{"compound": "SrCaBr2", "space_group": "R-3m", "system": "+3% uniaxial strain along [1-100]", "method": "BLYP", "remark": "without LO-TO splitting", "highest-frequency Γ mode without LO–TO splitting [cm⁻¹]": 167}